Calculations on a Li-for-Si substitution in cubic cobalt disilicide (space group Fm3̄m) (rich limits from the elemental reference phases or the onset of spontaneous vacancy formation, neglecting secondary compound phases) with RPBE on r²SCAN geometries (remark: not checked against measurements) yield a heat of solution of bulk lithium at the Co-rich limit of 0.68 eV and a heat of solution of bulk lithium at the Si-rich limit of 1.30 eV.